DFT-PBEsol gives a (110)-oriented Ag1 Mg1 Sn1 surface in I4/mmm, tetragonal (4.5 Å slab) a γ_surf of 0.70 J m-2.
DFT-HSE06 gives the (100) surface of CaMgCu in P4/nmm (16.9 Å film) (remark: doubtful: it includes the strain energy of another functional's geometry) a γ_surf of 0.76 J m-2.
PET-MAD-S 1.6 (machine-learned potential) gives a (010)-oriented Al3 As2 In1 P2 surface in Cm, monoclinic (4.0 Å slab) a γ_surf of 0.67 J m-2.
DFT-PBEsol gives the (11-20) surface of PdAuNiSn2 in P3m1 (8.7 Å film) a γ_surf of 1.00 J m-2.
LAK gives a (010)-oriented Ag1 Bi2 Cl1 S3 surface in P21/m, monoclinic (7.9 Å slab) (remark: doubtful: it includes the strain energy of another functional's geometry) a γ_surf of 0.34 J m-2.
DFT-r2SCAN predicts that a (0001)-oriented O1 Sc6 Sn2 surface in P-3m1, trigonal (10.2 Å slab) has a γ_surf of 1.29 J m-2.
EAM (force field) predicts that the (101) surface of Ti3CoPd2 in P4/mmm (10.8 Å film) has a γ_surf of 1.75 J m-2.
DFT-r2SCAN gives the (101) surface of TaV4Mo5 in P4/mmm (9.0 Å film) a γ_surf of 3.13 J m-2.
DFT-r2SCAN predicts that a (010)-oriented As3 B2 In2 P1 surface in Cm, monoclinic (9.3 Å slab) has a γ_surf of 0.26 J m-2.
DFT-r2SCAN gives a (001)-oriented Al1 Ni4 surface in I4/m, tetragonal (7.1 Å slab) a γ_surf of 2.51 J m-2.
DFT-PBEsol gives a (110)-oriented Al1 Au1 Ca1 Sr1 surface in Amm2, orthorhombic (7.8 Å slab) a γ_surf of 0.69 J m-2.
EAM (force field) gives a (101)-oriented Fe2 Ni2 Pd1 Pt1 surface in P4/mmm, tetragonal (10.2 Å slab) a γ_surf of 2.06 J m-2.
HISS gives a (101)-oriented D1a WNi4 surface (11.9 Å slab) (remark: doubtful: it includes the strain energy of another functional's geometry) a γ_surf of 3.06 J m-2.
DFT-HSE06 predicts that a (010)-oriented Ge1 Ni1 Pd5 Si2 surface in Amm2, orthorhombic (5.6 Å slab) (remark: doubtful: it includes the strain energy of another functional's geometry) has a γ_surf of 1.46 J m-2.
As measured, Cd1 O1 (Fm-3m) has a mean surface energy of 0.5 J/m² (rough surface enthalpy from heat of dissolution of powder, heat of solution calorimetry). OFR2 gives a (0001)-oriented Cd1 O1 surface in P63/mmc, hexagonal (9.5 Å slab) (remark: doubtful: it includes the strain energy of another functional's geometry) a γ_surf of 0.62 J m-2.
PET-OMat-S (machine-learned potential) gives a (11-20)-oriented N2 Sc2 Zr1 surface in R-3m, rhombohedral (8.0 Å slab) a γ_surf of 1.68 J m-2.
DFT-PBEsol predicts that a (100)-oriented Fe1 Ni1 surface in P4/nmm, tetragonal (4.9 Å slab) has a γ_surf of 2.86 J m-2.
EAM (force field) predicts that a (0001)-oriented Co2 Fe5 surface in R-3m, rhombohedral (11.3 Å slab) has a γ_surf of 1.97 J m-2.
N12 predicts that a (110)-oriented C4 Hf5 N1 surface in I4/m, tetragonal (10.3 Å slab) (remark: doubtful: it includes the strain energy of another functional's geometry) has a γ_surf of 2.96 J m-2.
DFT-PBEsol gives the (110) surface of La3Ir3Ga2 in Cmcm (7.8 Å film) a γ_surf of 1.26 J m-2.
r2SCAN+D3(BJ) gives a (100)-oriented Ag1 Mg1 Zn2 surface in I-4m2, tetragonal (8.2 Å slab) a γ_surf of 1.27 J m-2.
DFT-HSE06 gives a (10-10)-oriented Fe1 Mn1 Si1 surface in P-62m, hexagonal (10.9 Å slab) (remark: doubtful: it includes the strain energy of another functional's geometry) a γ_surf of 1.93 J m-2.
DFT-HSE06 gives the (110) surface of Ta4W5Mo in P4/mmm (6.8 Å film) (remark: doubtful: it includes the strain energy of another functional's geometry) a γ_surf of 3.44 J m-2.
DFT (LDA) predicts that a (11-20)-oriented Br6 In1 Sn1 Y1 surface in P312, trigonal (14.8 Å slab) (remark: doubtful: it includes the strain energy of another functional's geometry) has a γ_surf of 0.31 J m-2.